Calculations on a Ga atom (bonded to 4 O at 1.82 to 1.93 Å) in a-InGaZnO$_4$ obtained at a quenching rate of 3 K ps⁻¹ (defect-free, quenched sample 4) with HSE06 on r2SCAN geometries (remark: such values missed their lab check; a learned potential made the glass; the sign means little, as η is near 1) yield a NQCC C_Q for Ga-71 of 11.7 MHz.